DFT results

According to MS-PBEl, Hf3VC4 (space group Pm-3m, no. 221) has a formation energy of -0.74 eV/atom.
According to DFT-r2SCAN, Ba8ZnCd3 (space group C2/m) has a formation energy of -0.23 eV/atom.